{"formula": "bare TiN(100)", "case": "reaction RuCpEt(CO)2 → Ru(C5H5)(CO)2* + Et* (RuCpEt(CO)2 = dicarbonyl(cyclopentadienyl)(ethyl)ruthenium) at a full inhibitor layer of bis(dimethylamino)dimethylsilane (bound by SiMe2(NMe2)2 → SiC4H12N* + C2H6N*; 1.1 per nm²), less one molecule per cell,, 1.78 nm² cell, gas at 10 Pa", "xc": "transition-state theory on optB88-vdW//r²SCAN+rVV10", "remark": "not checked against measurements; its electronic state is in doubt; with estimated vibrations", "Ea(from adsorbed state, 250 °C) in the Arrhenius rate law [eV]": 0.80, "log10 of the forward rate constant from the adsorbed state (s⁻¹) at 250 °C": 7.1, "log10(k_−1/s⁻¹) for the reverse step at 250 °C": -0.1, "lg(rf / s⁻¹) per site, reverse reaction excluded, T = 250 °C": 3.0}
{"formula": "bare Ru(0001)", "case": "reaction HfI4 → HfI4* (between the inhibitors) at a full inhibitor layer of 3-hexyne (bound by hexyne → C6H9* + ½ H2; 3.2 per nm²), less one molecule per cell,, 1.57 nm² cell, gas at 10 Pa", "xc": "transition-state theory on rev-vdW-DF2//r²SCAN+rVV10", "remark": "not checked against measurements; from a constrained structure, not a true saddle; the inhibitors move aside, over an unknown barrier; the top may be a constrained point on the way into the layer; with estimated vibrations", "Ea(from adsorbed state, 250 °C) in the Arrhenius rate law [eV]": 0.46}
{"formula": "W(110) (clean surface)", "case": "reaction Y(MeCp)3 → C18H20Y* + H* (by C-H scission; Y(MeCp)3 = tris(methylcyclopentadienyl)yttrium) at a full inhibitor layer of aniline (bound by aniline → C6H6N* + ½ H2; 2.7 per nm²), less one molecule per cell,, 1.48 nm² supercell, gas pressure 10 Pa", "xc": "transition-state theory on rev-vdW-DF2//r²SCAN+rVV10", "remark": "not checked against measurements; an unconfirmed saddle; with estimated vibrations", "Ea(from adsorbed state, 250 °C) in the Arrhenius rate law [eV]": 0.56, "log10 of the forward rate constant from the adsorbed state (s⁻¹) at 250 °C": 7.7, "log10(k_−1/s⁻¹) for the reverse step at 250 °C": 5.8, "base-10 logarithm of the reactive sticking coefficient, 250 °C": 0.0}
{"formula": "amorphous HfO2 with 6.7 OH per nm²", "case": "reaction O-H* + Hf(MeCp)2Me(OMe) → O-Hf(MeCp)2Me* + MeOH (Hf(MeCp)2Me(OMe) = methoxo(methyl)bis(methylcyclopentadienyl)hafnium) at a full inhibitor layer of ethanol (bound by EtOH + OH* → C2H5O* + H2O; 5.9 per nm²), 1.19 nm² cell, gas at 10 Pa", "xc": "transition-state theory on r²SCAN+rVV10", "remark": "not checked against measurements; a surface atom is drawn up, over an unknown barrier; an unconfirmed saddle; one patch of a glass that a learned potential made; with estimated vibrations", "Ea(from adsorbed state, 250 °C) in the Arrhenius rate law [eV]": 2.90, "log10(ν / s⁻¹) of the reaction out of the adsorbed state at 250 °C": 10.8, "log10 of the forward rate constant from the adsorbed state (s⁻¹) at 250 °C": -17.1, "log10(k_−1/s⁻¹) for the reverse step at 250 °C": 5.2, "base-10 logarithm of the reactive sticking coefficient, 250 °C": -28.8}
{"formula": "bare Cu(111)", "case": "reaction [CHO2]* + Ru(tmm)(CO)3 → [CHO2]Ru(tmm)(CO)2* + CO (Ru(tmm)(CO)3 = tricarbonyl(trimethylenemethane)ruthenium) at a full inhibitor layer of HCOOH (bound by HCOOH → CHO2* + ½ H2; 6.7 per nm²), less one molecule per cell,, 1.48 nm² cell, gas at 10 Pa", "xc": "transition-state theory on rev-vdW-DF2//r²SCAN+rVV10", "remark": "not checked against measurements; with estimated vibrations", "Ea(from adsorbed state, 250 °C) in the Arrhenius rate law [eV]": 1.61, "log10 of the forward rate constant from the adsorbed state (s⁻¹) at 250 °C": -3.0, "log10(k_−1/s⁻¹) for the reverse step at 250 °C": 4.0, "Arrhenius activation energy for product desorption into the gas phase at 250 °C [eV]": 0.85, "log10 of the first-order rate constant for desorption of the gaseous product in s⁻¹ at 250 °C": 6.3, "base-10 logarithm of the reactive sticking coefficient, 250 °C": -15.4}
{"formula": "amorphous SiO2 surface bearing 4.1 OH groups per nm²", "case": "reaction O-H* + AlHMe2 → O-AlHMe* + CH4 (AlHMe2 = hydridodimethylaluminium) at a full inhibitor layer of (dimethylamino)trimethylsilane (bound by SiMe3(NMe2) + H* → SiC3H9* + C2H7N; 2.8 per nm²), 1.45 nm² supercell, gas pressure 10 Pa", "xc": "transition-state theory on rev-vdW-DF2//r²SCAN+rVV10", "remark": "not checked against measurements; one patch of a glass that a learned potential made; the slab has a lower form; with estimated vibrations", "Ea(from adsorbed state, 250 °C) in the Arrhenius rate law [eV]": 0.70, "log10 of the forward rate constant from the adsorbed state (s⁻¹) at 250 °C": 6.5, "log10(k_−1/s⁻¹) for the reverse step at 250 °C": -7.0, "base-10 logarithm of the reactive sticking coefficient, 250 °C": -8.4}
{"formula": "Mo(110) (clean surface)", "case": "reaction MoO2Cl2 → MoO2Cl* + Cl* at a full inhibitor layer of CF3C2H4SH (bound by CF3C2H4SH → C3H4SF3* + ½ H2; 5.9 per nm²), 1.54 nm² supercell, gas pressure 10 Pa", "xc": "transition-state theory on r²SCAN+rVV10", "remark": "not checked against measurements; from a constrained structure, not a true saddle; the inhibitors move aside, over an unknown barrier; the rate leaves out the wait in a deeper state, so may be far too fast; the top may be a constrained point on the way into the layer; with estimated vibrations", "Ea(from adsorbed state, 400 °C) in the Arrhenius rate law [eV]": 3.04, "log10(ν / s⁻¹) of the reaction out of the adsorbed state at 400 °C": 12.2, "log10 of the forward rate constant from the adsorbed state (s⁻¹) at 400 °C": -10.6, "log10(k_−1/s⁻¹) for the reverse step at 400 °C": -25.0, "base-10 logarithm of the reactive sticking coefficient, 400 °C": -25.7}
{"formula": "β-Si3N4(0001) surface with OH and NH densities of 6.0 and 6.0 nm⁻², respectively", "case": "reaction O-H* + MoCl5 → O-MoCl4* + HCl at a full inhibitor layer of bis(dimethylamino)dimethylsilane (bound by SiMe2(NMe2)2 + H* → SiC4H12N* + C2H7N; 2.0 per nm²), 1.50 nm² supercell, gas pressure 10 Pa", "xc": "transition-state theory on optB88-vdW//r²SCAN+rVV10", "remark": "not checked against measurements; the slab has a lower form; with estimated vibrations", "Ea(from adsorbed state, 400 °C) in the Arrhenius rate law [eV]": 2.30, "log10 of the forward rate constant from the adsorbed state (s⁻¹) at 400 °C": -5.1, "base-10 logarithm of the reactive sticking coefficient, 400 °C": -16.8}